First-principles data

DFT (PBEsol) predicts that L12-ordered Fe3Pt has an electronic DOS in a window of about ±0.2 eV centered on the Fermi energy of 1.158 states/eV per atom, a ⟨vF⟩ of 3.181 10⁵ m/s, a spin polarization near EF of -36.50 % and a highest spin magnetic moment among all atomic sites of 2.575 μ_B. As measured, it has an ordered moment of 2.7 μB (ordered fcc, for Fe).
DFT (PBEsol) predicts that a neutral oxygen self-interstitial in Al4 O7 Sr1 (C2/c) (24-atom simulation cell) has a calculated widest DOS gap near the Fermi level EF of 3.161 eV and a calculated gap between the highest occupied and lowest unoccupied levels of 3.161 eV. When Al4 O7 Sr1 (C2/c) is measured, the optical gap is 5.11 eV (powder, doped with 15% Dy3+, combustion synthesis, UV absorption).
optB88-vdW gives the (111) Ru surface (Fm-3m) (slab thickness = 19.6 Å) an electronic DOS in a window of about ±0.2 eV centered on the Fermi energy of 1.202 states/eV per atom.
r2SCAN meta-GGA gives a neutral hafnium-on-zirconium antisite in ordered Hf0.5Zr0.5O2 (Pmn2_1) (24-atom simulation cell) an average outward displacement of the defect's nearest neighbors of -0.020 angstrom and a maximum host-atom displacement of 0.021 angstrom.
DFT (PBE) gives a neutral vacancy on the nitrogen sublattice (next to 1 Ge and 2 Si) in ordered Ge0.5Si2.5N4 (I-4) (28-atom supercell, referenced to the pure elements) (remark: doubtful: it includes the strain energy of another functional's geometry) an E_f of 3.69 eV.
DFT (PBEsol) gives the (11-20) ordered In0.25Ga0.75As0.5Sb0.5 surface (P3m1) (slab thickness = 10.7 Å) a CBM depth below vacuum of 3.98 eV.
DFT (PBEsol) predicts that a (010)-oriented slab of Al2 Ga1 N3 (approximately 14 Å thick, {110} in cubic notation) has a VBM depth below vacuum of 5.64 eV.
DFT (PBE) gives the (110) Bi1 Ru1 Y1 surface (F-43m) (slab thickness = 7.1 Å) a work function φ of 3.62 eV.